Calculated properties

| compound | space group | system | functional | remark | result |
|---|---|---|---|---|---|
| lithium tetrathiophosphate | I-42m, #121 | ε_biax = +1.5% in the (110) plane | GLLB-SC | doubtful | reciprocal of the direction-averaged inverse hole effective mass 1.823 m0 |
| In3 Lu1 | Pm-3m, #221 | ε_biax = -2.4% in the (001) plane | CHGNet 0.3.0 (machine-learned potential) | - | E_strain 1.840 meV per atom; direction-averaged in-plane stress σip (positive for tension) -0.610 GPa |
| Al2AsSb | R3m | - | PET-MAD-S 1.6 (machine-learned potential) | - | formation energy from the elements -0.40 eV per atom |
| Bi3 Sb1 Te6 | - | free-standing 2D crystal, isotropic in-plane strain of +0.5% | HSE06@PBE | - | ionization energy 5.45 eV |
| ordered In0.5Sc0.25Al0.25N | R3m, #160 | - | PET-OMat-S (machine-learned potential) | - | B0 186 GPa |
| Br2 Cu1 F1 V1 | P2/m, #10 | - | PET-OMat-S (machine-learned potential) | - | mean atomic volume 21.5 Å³/atom |
| Ag1 Al1 Ni2 | F-43m, #216 | at 3 GPa | PBEsol | - | lattice parameter along the a axis 5.846 angstrom; volumetric mass density 8.386 g cm⁻³; average nearest-neighbor distance 2.531 angstrom; shortest Ni–neighbor distance in the first coordination shell 2.531 angstrom; d_max from Ni to its first coordination shell 2.531 angstrom; volumetric strain -1.681 % |
| Mo1 Pt1 Se2 Te2 | P3m1, #156 | - | PBE+D3(BJ) | - | electronic density of states near the Fermi level (within about 0.2 eV) 0.469 states/eV per atom; isotropic shear modulus μ (Hill approximation) 27.19 GPa; Young's modulus (Voigt–Reuss–Hill average) 68.28 GPa; elastic stiffness c11 104.3 GPa; elastic stiffness c12 30.40 GPa; elastic stiffness c13 26.96 GPa |